We ran SCAN on ordered Y3Ta0.5Nb0.5O7 (C2, monoclinic) (remark: doubtful: it includes the strain energy of another functional's geometry) and found that its Y3TaO7–Y3NbO7 mixing energy (C2221 endmembers as reference) is 0.066 meV per atom.